First-principles data

* monoclinic ZrO2 in P21/c, neutral Zr vacancy, 24-atom cell, Zr-rich: PBEsol formation energy 16.72 eV
* AsLi6O8Sb in P2, No. 3, neutral oxygen monovacancy (VO) (next to 1 As), 32-atom supercell, referenced to the pure elements: PBEsol (remark: doubtful) formation energy 3.42 eV
* Ag2ClBr in R-3m, neutral Br vacancy, under -1.5% of biaxial strain in the (0001) plane ({111} on the underlying cubic axes), 28-atom cell, from the pure elements: PBE formation energy 2.37 eV
* LaSbTe in P4/nmm, neutral La vacancy, 24-atom cell, from the pure elements: PBE formation energy 5.88 eV